Calculated properties

Ni8Al2P in Immm (+1.2% uniaxial strain along [100]) was studied in MACE-MPA-0 (machine-learned potential), where its energy relative to the unstrained cell equals 1.248 meV/atom and its uniaxial stress, positive in tension equals 2.871 GPa.
Within rev-vdW-DF2, L12 CrPt3 is found to have a bulk modulus of 248 GPa.
Within optB88-vdW, Zr4Al in I4/mmm is found to have a density of states within about 0.2 eV of the Fermi level of 1.172 states/eV per atom.
Within HSE, AgCuZnSnSe4 in C2 (I-4 order) is found to have a volume of 25.0 Å³/atom.
ZrB12 (zirconium dodecaboride) in Fm-3m was studied in GGA-PBEsol, where its density equals 3.674 g/cm³. In experiments on it, the density is 3.65 g/cm³ (cubic).
Within HISS, Mn3Fe2Co3 in Pmm2 is found to have a calculated band gap of 0.00 eV.
Within rVV10, C5H16N2O10P2 in P-1 (at 0.5 GPa) is found to have a lattice constant a of 6.803 Å, a lattice constant b of 9.453 Å, a lattice constant c of 10.45 Å, a density of 1.814 g/cm³, a mean distance to the nearest neighbour of 1.144 Å and a shortest distance from O to its first shell of neighbours of 0.981 Å.
Within MS-B86bl, Cu2MnGa in Fm-3m (spins parallel) (remark: doubtful) is found to have a net magnetic moment of 1.03 μB/atom.